Simulation summary

r2SCAN meta-GGA predicts that HfPd6Zn (space group P4/mmm) has a states at the Fermi level of 0.61 per eV per atom.
r2SCAN meta-GGA predicts that BaMg3Si2 (space group C2/m) has a states at the Fermi level of 0.33 per eV per atom.
r²SCAN+U gives BaSr7CoFe7O24 (space group R3m) a states at the Fermi level of 0.12 per eV per atom.
r2SCAN meta-GGA gives Mg5RhPd4 (space group P4/mmm) a states at the Fermi level of 0.27 per eV per atom.
r2SCAN meta-GGA predicts that Ag3Zn2Al (space group Cmmm) has a states at the Fermi level of 0.20 per eV per atom.
r2SCAN meta-GGA predicts that half-Heusler MnPdTe has a states at the Fermi level of 0.022 per eV per atom.
r²SCAN+rVV10 predicts that K4NaPa3Se8 (space group R-3m) has a states at the Fermi level of 0.39 per eV per atom.
r2SCAN meta-GGA predicts that Ti2MoCo6Ni3 (space group R3m) has a states at the Fermi level of 0.50 per eV per atom.
r2SCAN meta-GGA gives Cr2As3 (space group C2/m) a states at the Fermi level of 0.23 per eV per atom.
r2SCAN meta-GGA gives Sr2Ni3Zn2 (space group C2/m) a states at the Fermi level of 0.55 per eV per atom.
r2SCAN meta-GGA gives CoPtB (space group Fdd2) a states at the Fermi level of 0.51 per eV per atom.
r2SCAN meta-GGA gives niobium digermanide (NbGe2) (space group P6422) a states at the Fermi level of 0.47 per eV per atom.